Simulation summary

compound & space group & system & theory & remark & surface energy [J/m²] \\
\hline
Pd2AuGa2 & P4/mbm & (100) surface, 7.1 Å film & HSE03+SOC & doubtful: it includes the strain energy of another functional's geometry & 1.40 \\
Hf$_6$Sn$_2$Ge & P$\bar{6}$2m, No. 189 & (10$\bar{1}$0)-oriented surface, 6.5 Å thick film & DFT (PBEsol) & - & 2.00 \\
Hf$_2$GaN & P6$_3$/mmc, No. 194 & (10$\bar{1}$0)-oriented surface, 5.5 Å thick film & DFT (PBEsol) & - & 2.24 \\
LaZrPd$_2$ & P4/mmm, No. 123 & (110)-oriented surface, 7.1 Å thick film & r2SCAN meta-GGA & - & 1.04 \\
Ba$_2$Au$_6$ZnGa & R$\bar{3}$m, No. 166 & (11$\bar{2}$0)-oriented surface, 10.3 Å thick film & N12 & doubtful: it includes the strain energy of another functional's geometry & 0.53 \\
ordered GaP$_{0.2}$As$_{0.8}$ & I$\bar{4}$m2, No. 119 & (100)-oriented surface, 4.0 Å thick film & r2SCAN meta-GGA & - & 0.59 \\
Cu$_3$Ge & Pm$\bar{3}$m, No. 221 & (311)-oriented surface, 4.4 Å thick film & PET-MAD-S 1.6 (machine-learned potential) & - & 1.18 \\
CdHgZnSe$_3$ & Cm, No. 8 & (010)-oriented surface, 10.5 Å thick film & r2SCAN+SOC & doubtful: it includes the strain energy of another functional's geometry & 0.30 \\